Crystal & System & Functional & Remark & Result \\
\hline
TiCl4 adsorbed on Si-terminated C54-TiSi2(111) precovered with 8.8 Si per nm² & 1.36 nm² cell & optB88-vdW//rev-vdW-DF2 & the same calculation in rev-vdW-DF2 missed its lab check on clean surfaces & adsorbate binding energy (negative = attractive) -0.65 eV; ΔE$_{ads}$ relative to the clean surface (positive = weaker adsorption) 0.14 eV \\
trisilylamine adsorbed on bare α-Al2O3(0001) & not dissociated, surface concentration 0.73E14 cm-2 & ωB97M-V//r2SCAN+rVV10 & not checked against measurements; at best metastable, as a reacted form is lower in r2SCAN+rVV10 & electronic adsorption energy ΔE$_{ads}$, exothermic negative -2.04 eV \\
CoCp2 adsorbed on α-quartz SiO2(0001) with 9.7 geminal silanols per nm² & coverage 0.70 per nm², intact & rev-vdW-DF2//r2SCAN+rVV10 & the same calculation in r2SCAN+rVV10 missed its lab check & electronic adsorption energy ΔE$_{ads}$, exothermic negative -0.39 eV \\
adsorbed MoF$_{6}$ on tetragonal MoSi$_{2}$(112) (Si termination, Si precoverage 16.9 nm⁻²) & cell cross-section 1.24 nm^2 & rev-vdW-DF2 & this method missed its lab check on clean surfaces; the layer rearranges into a lower form than its reference; the layer has a lower arrangement that the search missed & adsorbate binding energy (negative = attractive) -2.27 eV \\
CH3NH2 adsorbed on Si-terminated HfSi(210) (axes b < c < a) & - & rev-vdW-DF2 & this method missed its lab check & adsorbate binding energy (negative = attractive) -1.49 eV; energy of formation from CH$_{4}$(g), NH$_{3}$(g) and H$_{2}$(g) -0.45 eV \\
atomic I adsorbed on Al/Ni-terminated NiAl(110) precovered with 4.3 I per nm² & cell cross-section 0.94 nm^2 & RPBE//rev-vdW-DF2 & the same calculation in rev-vdW-DF2 missed its lab check on clean surfaces & adsorbate binding energy (negative = attractive) -1.53 eV; ΔE$_{ads}$ relative to the clean surface (positive = weaker adsorption) 0.61 eV \\
SiMe3F adsorbed on bare Si(100), with buckled dimers (p(2×2)) & not dissociated, surface concentration 0.85E14 cm-2 & rev-vdW-DF2//r2SCAN+rVV10 & the same calculation in r2SCAN+rVV10 missed its lab check; at best metastable, as a reacted form is lower in r2SCAN+rVV10 & electronic adsorption energy ΔE$_{ads}$, exothermic negative -0.59 eV \\
pyridine adsorbed on 4H-SiC(0001), with one H on each top Si atom & not dissociated, surface concentration 1.02E14 cm-2 & RPBE-D3//r2SCAN+rVV10 & not checked against measurements & electronic adsorption energy ΔE$_{ads}$, exothermic negative -0.35 eV \\
hexafluoroacetylacetone (enol) adsorbed on amorphous InGaZnO4 with 6.9 OH per nm² & coverage 0.86 per nm², intact & r2SCAN+rVV10 & not checked against measurements; one small patch, and a learned potential made the glass; the surface is metastable, as it has a lower form; at best metastable, as a reacted form is lower in r2SCAN+rVV10; a bond of the surface opens & electronic adsorption energy ΔE$_{ads}$, exothermic negative -1.36 eV \\
CHCOH adsorbed on Ru(10-11) & - & rev-vdW-DF2 & this method missed its lab check & adsorbate binding energy (negative = attractive) -3.97 eV; energy of formation from CH$_{4}$(g), H$_{2}$O(g) and H$_{2}$(g) 1.53 eV \\
NH3 adsorbed on GaN(0001), with NH2 on three in four of the top Ga atoms and NH3 on the rest & not dissociated, surface concentration 0.95E14 cm-2 & RPA+rSE@PBEsol//r2SCAN+rVV10 & not checked against measurements; the slab has an unscreened polarization field & electronic adsorption energy ΔE$_{ads}$, exothermic negative -0.27 eV \\
dicobalt hexacarbonyl tert-butylacetylene adsorbed on bare AlN(10-10) & not dissociated, surface concentration 0.59E14 cm-2 & ωB97M-V//r2SCAN+rVV10 & not checked against measurements; at best metastable, as a reacted form is lower in r2SCAN+rVV10 & electronic adsorption energy ΔE$_{ads}$, exothermic negative -5.16 eV \\
TiCl$_{4}$ adsorbed on bare tetragonal SrTiO$_{3}$(001) with TiO$_{2}$ termination & not dissociated, surface concentration 0.83E14 cm-2 & ωB97M-V//r2SCAN+rVV10 & not checked against measurements; partly dissociated, with a bond stretched by over 18%; the real surface's reconstruction is left out; at best metastable, as a reacted form is lower in r2SCAN+rVV10; a bond of the surface opens & electronic adsorption energy ΔE$_{ads}$, exothermic negative -3.41 eV \\
atomic H adsorbed on amorphous Si3N4 with 4.3 F and 4.3 NH per nm² & at an adsorbate coverage of 0.86 per square nanometre & ωB97M-V//r2SCAN+rVV10 & not checked against measurements; one small patch, and a learned potential made the glass; the surface is metastable, as it has a lower form & electronic adsorption energy ΔE$_{ads}$, exothermic negative -0.46 eV; ΔE$_{ads}$ relative to ½ H$_{2}$(g) 1.90 eV \\
BF$_{3}$/bixbyite-Y$_{2}$O$_{3}$(111) (clean surface) & not dissociated, surface concentration 0.52E14 cm-2 & rev-vdW-DF2//r2SCAN+rVV10 & not checked against measurements & electronic adsorption energy ΔE$_{ads}$, exothermic negative -2.62 eV \\
SiH2(NEt2)2 adsorbed on hydroxylated monoclinic HfO2(-111), with 2.3 terminal OH and 2.3 bridging OH per nm² & not dissociated, surface concentration 0.57E14 cm-2 & r2SCAN+rVV10 & not checked against measurements & electronic adsorption energy ΔE$_{ads}$, exothermic negative -1.46 eV \\